Computed values

r2SCAN meta-GGA run on Zn2Ba2Si3 in Cmcm, #63 finished: Ba 5d partial density of states at the Fermi level per eV per Ba atom = 0.57, Zn 3d partial density of states at the Fermi level per eV per Zn atom = 0.008, Si 3p partial density of states at the Fermi level per eV per Si atom = 0.36
r2SCAN+rVV10 run on IrPd5Se12 in C2/m, #12 finished: Pd 4d partial density of states at the Fermi level per eV per Pd atom = 0.074, Ir 5d partial density of states at the Fermi level per eV per Ir atom = 0.36, Se 4p partial density of states at the Fermi level per eV per Se atom = 0.25
r2SCAN meta-GGA run on GaCo5Mg2B2 in P4/mbm, #127 finished: Co 3d partial density of states at the Fermi level per eV per Co atom = 0.60, Ga 4s partial density of states at the Fermi level per eV per Ga atom = 0.011, Ga 4p partial density of states at the Fermi level per eV per Ga atom = 0.18, B 2p partial density of states at the Fermi level per eV per B atom = 0.16
r2SCAN meta-GGA run on In3Ba7N2 in Cmmm, #65 finished: Ba 5d partial density of states at the Fermi level per eV per Ba atom = 0.29, In 5s partial density of states at the Fermi level per eV per In atom = 0.016, In 5p partial density of states at the Fermi level per eV per In atom = 0.79, N 2p partial density of states at the Fermi level per eV per N atom = 0.071
r2SCAN meta-GGA run on GdLaO2 in R-3m, #166 finished: La 5d partial density of states at the Fermi level per eV per La atom = 0.60, La 4f partial density of states at the Fermi level per eV per La atom = 0.13, Gd 5d partial density of states at the Fermi level per eV per Gd atom = 0.17, Gd 4f partial density of states at the Fermi level per eV per Gd atom = 0.068, O 2p partial density of states at the Fermi level per eV per O atom = 0.029
r2SCAN meta-GGA run on Ir2CuSn4 in R-3m finished: Ir 5d partial density of states at the Fermi level per eV per Ir atom = 0.41, Cu 3d partial density of states at the Fermi level per eV per Cu atom = 0.12, Sn 5s partial density of states at the Fermi level per eV per Sn atom = 0.059, Sn 5p partial density of states at the Fermi level per eV per Sn atom = 0.32
r2SCAN meta-GGA run on SnPt15Mn4 in P4/mmm, #123 finished: Mn 3d partial density of states at the Fermi level per eV per Mn atom = 0.19, Pt 5d partial density of states at the Fermi level per eV per Pt atom = 0.74, Sn 5s partial density of states at the Fermi level per eV per Sn atom = 0.10, Sn 5p partial density of states at the Fermi level per eV per Sn atom = 0.12
r2SCAN+rVV10 run on Y5Si2Te2 in Cmce, #64 finished: Y 4d partial density of states at the Fermi level per eV per Y atom = 0.94, Si 3p partial density of states at the Fermi level per eV per Si atom = 0.11, Te 5s partial density of states at the Fermi level per eV per Te atom = 0.011, Te 5p partial density of states at the Fermi level per eV per Te atom = 0.059
r2SCAN meta-GGA run on Y2GaSn in P21/m finished: Y 4d partial density of states at the Fermi level per eV per Y atom = 0.98, Ga 4s partial density of states at the Fermi level per eV per Ga atom = 0.010, Ga 4p partial density of states at the Fermi level per eV per Ga atom = 0.29, Sn 5s partial density of states at the Fermi level per eV per Sn atom = 0.008, Sn 5p partial density of states at the Fermi level per eV per Sn atom = 0.21
r2SCAN+rVV10 run on La6Si2AsTe3 in C2/m, #12 finished: Te 5p partial density of states at the Fermi level per eV per Te atom = 0.047
r2SCAN meta-GGA run on Zn3Au6Sr in P21/c, #14 finished: Sr 4d partial density of states at the Fermi level per eV per Sr atom = 0.46, Au 5d partial density of states at the Fermi level per eV per Au atom = 0.064, Zn 3d partial density of states at the Fermi level per eV per Zn atom = 0.006
r2SCAN meta-GGA run on Sc2Co3Si in P63/mmc finished: Sc 3d partial density of states at the Fermi level per eV per Sc atom = 0.55, Co 3d partial density of states at the Fermi level per eV per Co atom = 0.73, Si 3p partial density of states at the Fermi level per eV per Si atom = 0.28
r2SCAN meta-GGA run on GaCuNb6 in Pm-3, #200 finished: Nb 4d partial density of states at the Fermi level per eV per Nb atom = 1.39, Cu 3d partial density of states at the Fermi level per eV per Cu atom = 0.35, Ga 4s partial density of states at the Fermi level per eV per Ga atom = 0.039, Ga 4p partial density of states at the Fermi level per eV per Ga atom = 0.38
r2SCAN meta-GGA run on Co5ScP2 in Immm, #71 finished: Sc 3d partial density of states at the Fermi level per eV per Sc atom = 0.35, Co 3d partial density of states at the Fermi level per eV per Co atom = 0.67, P 3p partial density of states at the Fermi level per eV per P atom = 0.13
r2SCAN meta-GGA run on Pt2Y2Si in C2/c, #15 finished: Y 4d partial density of states at the Fermi level per eV per Y atom = 0.74, Pt 5d partial density of states at the Fermi level per eV per Pt atom = 0.16, Si 3p partial density of states at the Fermi level per eV per Si atom = 0.35
r2SCAN meta-GGA run on OsHo3 in Pnma, #62 finished: Ho 5d partial density of states at the Fermi level per eV per Ho atom = 0.61, Os 5d partial density of states at the Fermi level per eV per Os atom = 0.25
r2SCAN meta-GGA run on Zr2TiAuO in P4/mmm finished: Zr 4d partial density of states at the Fermi level per eV per Zr atom = 0.76, Ti 3d partial density of states at the Fermi level per eV per Ti atom = 0.58, Au 5d partial density of states at the Fermi level per eV per Au atom = 0.12, O 2p partial density of states at the Fermi level per eV per O atom = 0.050
r2SCAN meta-GGA run on Au4Ag4Cu in I4/mmm, #139 finished: Cu 3d partial density of states at the Fermi level per eV per Cu atom = 0.094, Ag 4d partial density of states at the Fermi level per eV per Ag atom = 0.041, Au 5d partial density of states at the Fermi level per eV per Au atom = 0.071
r2SCAN+rVV10 run on BiPtCa in F-43m, #216 finished: Ca 3d partial density of states at the Fermi level per eV per Ca atom = 0.40, Pt 5d partial density of states at the Fermi level per eV per Pt atom = 0.45, Bi 6s partial density of states at the Fermi level per eV per Bi atom = 0.014, Bi 6p partial density of states at the Fermi level per eV per Bi atom = 0.87
r2SCAN meta-GGA run on La2Pd3Si3 in Pmmn finished: La 5d partial density of states at the Fermi level per eV per La atom = 0.73, La 4f partial density of states at the Fermi level per eV per La atom = 0.091, Pd 4d partial density of states at the Fermi level per eV per Pd atom = 0.31, Si 3p partial density of states at the Fermi level per eV per Si atom = 0.51
r2SCAN meta-GGA run on Sc5MgAg3 in P63/mcm finished: Sc 3d partial density of states at the Fermi level per eV per Sc atom = 1.59, Ag 4d partial density of states at the Fermi level per eV per Ag atom = 0.088
r2SCAN+rVV10 run on Bi5Ag2Ca5 in C2/m, #12 finished: Ca 3d partial density of states at the Fermi level per eV per Ca atom = 0.21, Ag 4d partial density of states at the Fermi level per eV per Ag atom = 0.039, Bi 6s partial density of states at the Fermi level per eV per Bi atom = 0.010, Bi 6p partial density of states at the Fermi level per eV per Bi atom = 0.37
r2SCAN meta-GGA run on AgPt2Sc4 in R-3m, #166 finished: Sc 3d partial density of states at the Fermi level per eV per Sc atom = 0.79, Pt 5d partial density of states at the Fermi level per eV per Pt atom = 0.16, Ag 4d partial density of states at the Fermi level per eV per Ag atom = 0.13
r2SCAN meta-GGA run on Zn2CoSi in P63/mmc, #194 finished: Co 3d partial density of states at the Fermi level per eV per Co atom = 0.43, Zn 3d partial density of states at the Fermi level per eV per Zn atom = 0.010, Si 3p partial density of states at the Fermi level per eV per Si atom = 0.28
r2SCAN meta-GGA run on VAg2BaSeS3 in P1, #1 finished: Ag 4d partial density of states at the Fermi level per eV per Ag atom = 0.026, Ba 5d partial density of states at the Fermi level per eV per Ba atom = 0.021, V 3d partial density of states at the Fermi level per eV per V atom = 0.39, Se 4p partial density of states at the Fermi level per eV per Se atom = 0.066, S 3p partial density of states at the Fermi level per eV per S atom = 0.061
r2SCAN meta-GGA run on MnTaP in Pnma, #62 finished: Ta 5d partial density of states at the Fermi level per eV per Ta atom = 0.58, Mn 3d partial density of states at the Fermi level per eV per Mn atom = 0.70, P 3p partial density of states at the Fermi level per eV per P atom = 0.080
r2SCAN meta-GGA run on Pt3PdCa2As4 in P-4m2, #115 finished: Ca 3d partial density of states at the Fermi level per eV per Ca atom = 0.29, Pd 4d partial density of states at the Fermi level per eV per Pd atom = 0.53, Pt 5d partial density of states at the Fermi level per eV per Pt atom = 0.40, As 4s partial density of states at the Fermi level per eV per As atom = 0.065, As 4p partial density of states at the Fermi level per eV per As atom = 0.48
r2SCAN meta-GGA run on In5ZnCo6 in Cmmm, #65 finished: Co 3d partial density of states at the Fermi level per eV per Co atom = 0.54, Zn 3d partial density of states at the Fermi level per eV per Zn atom = 0.012, In 5s partial density of states at the Fermi level per eV per In atom = 0.011, In 5p partial density of states at the Fermi level per eV per In atom = 0.10
r2SCAN+rVV10 run on LiPb2Br6 in Pnnm finished: Pb 6s partial density of states at the Fermi level per eV per Pb atom = 0.63, Pb 6p partial density of states at the Fermi level per eV per Pb atom = 0.033, Br 4p partial density of states at the Fermi level per eV per Br atom = 0.78
r2SCAN meta-GGA run on PtPdYCa in Amm2, #38 finished: Ca 3d partial density of states at the Fermi level per eV per Ca atom = 0.26, Y 4d partial density of states at the Fermi level per eV per Y atom = 0.57, Pd 4d partial density of states at the Fermi level per eV per Pd atom = 0.080, Pt 5d partial density of states at the Fermi level per eV per Pt atom = 0.12
r2SCAN meta-GGA run on Zr3Pd12Al in P4/mmm finished: Zr 4d partial density of states at the Fermi level per eV per Zr atom = 0.18, Pd 4d partial density of states at the Fermi level per eV per Pd atom = 0.034, Al 3p partial density of states at the Fermi level per eV per Al atom = 0.19
r2SCAN meta-GGA run on SnMn3Ta2 in P63/mmc, #194 finished: Ta 5d partial density of states at the Fermi level per eV per Ta atom = 0.64, Mn 3d partial density of states at the Fermi level per eV per Mn atom = 0.52, Sn 5s partial density of states at the Fermi level per eV per Sn atom = 0.016, Sn 5p partial density of states at the Fermi level per eV per Sn atom = 0.12